DFT results

PET-OMAD-S (machine-learned potential) gives Be2YNbSiGe (space group No. 164) (superlattice period 2 + 2) an elastic stiffness coefficient c44 of 118.1 GPa. MACE-MPA-0 (machine-learned potential) gives WSiC2 (space group P63mc) an elastic stiffness coefficient c44 of 79.88 GPa and a maximum zone-centre phonon frequency ω_max of the modelled cell of 697.8 cm^-1. SevenNet-0 (machine-learned potential) gives YScIn2Al2N6 (space group No. 156) (superlattice period 1 + 1) an elastic stiffness coefficient c44 of 80.04 GPa, a Poisson's ratio (Voigt–Reuss–Hill average) of 0.334, a polycrystalline P-wave velocity of 6.759 km/s, a transverse elastic wave velocity in the polycrystal of 3.375 km/s and a Debye temperature derived from elastic moduli of 497.6 K. PET-OMat-S (machine-learned potential) predicts that Co3SiGe (space group No. 187) (superlattice period 1 + 1) has an elastic stiffness coefficient c44 of 38.87 GPa, a maximum zone-centre phonon frequency ω_max of the modelled cell of 347.8 cm^-1, a Poisson's ratio (Voigt–Reuss–Hill average) of 0.355, a polycrystalline P-wave velocity of 5.837 km/s, a transverse elastic wave velocity in the polycrystal of 2.768 km/s and a Debye temperature derived from elastic moduli of 399.2 K. SevenNet-0 (machine-learned potential) predicts that MnFeCo4Ni2 (space group No. 156) (superlattice period 1 + 1) has an elastic stiffness coefficient c44 of 70.71 GPa, a Poisson's ratio (Voigt–Reuss–Hill average) of 0.343, a polycrystalline P-wave velocity of 5.819 km/s, a transverse elastic wave velocity in the polycrystal of 2.842 km/s and a Debye temperature derived from elastic moduli of 431.5 K. MACE-MPA-0 (machine-learned potential) predicts that Zr2Ta2C2PN (space group P4/mmm) (1 + 1 superlattice) has an elastic stiffness coefficient c44 of 89.01 GPa, a Poisson's ratio (Voigt–Reuss–Hill average) of 0.273, a polycrystalline P-wave velocity of 6.403 km/s, a transverse elastic wave velocity in the polycrystal of 3.576 km/s and a Debye temperature derived from elastic moduli of 506.5 K. MACE-MPA-0 (machine-learned potential) gives YbRbSSe (space group No. 160) an elastic stiffness coefficient c44 of 14.83 GPa and a maximum zone-centre phonon frequency ω_max of the modelled cell of 191.5 cm^-1. PET-OMat-S+D3(BJ) (machine-learned potential) gives 3R-MoSSe (space group No. 160) an elastic stiffness coefficient c44 of 15.26 GPa and a Poisson's ratio (Voigt–Reuss–Hill average) of 0.250. PET-OMat-S (machine-learned potential) predicts that EuSrAu2As2 (space group No. 164) has an elastic stiffness coefficient c44 of 25.18 GPa, a maximum zone-centre phonon frequency ω_max of the modelled cell of 157.6 cm^-1, a Poisson's ratio (Voigt–Reuss–Hill average) of 0.284, a polycrystalline P-wave velocity of 3.311 km/s, a transverse elastic wave velocity in the polycrystal of 1.818 km/s and a Debye temperature derived from elastic moduli of 206.9 K. GFN1-xTB (tight binding) gives GeSi2 (space group I41/amd) an elastic stiffness coefficient c44 of 49.98 GPa, a Poisson's ratio (Voigt–Reuss–Hill average) of 0.277, a Vickers hardness (empirical model) of 6.200 GPa, a polycrystalline P-wave velocity of 6.523 km/s, a transverse elastic wave velocity in the polycrystal of 3.624 km/s and a Debye temperature derived from elastic moduli of 423.8 K. PET-MAD-S 1.6 (machine-learned potential) predicts that Cd3HgS2Te2 (space group No. 156) has an elastic stiffness coefficient c44 of 7.60 GPa, a maximum zone-centre phonon frequency ω_max of the modelled cell of 266.6 cm^-1, a Poisson's ratio (Voigt–Reuss–Hill average) of 0.388, a polycrystalline P-wave velocity of 3.217 km/s, a transverse elastic wave velocity in the polycrystal of 1.377 km/s and a Debye temperature derived from elastic moduli of 148.9 K. PET-OMat-S (machine-learned potential) gives In4P2SbAs (space group No. 115) (superlattice period 1 + 1) an elastic stiffness coefficient c44 of 32.75 GPa, a Poisson's ratio (Voigt–Reuss–Hill average) of 0.279, a Vickers hardness (empirical model) of 3.731 GPa, a polycrystalline P-wave velocity of 4.002 km/s, a transverse elastic wave velocity in the polycrystal of 2.216 km/s and a Debye temperature derived from elastic moduli of 237.6 K.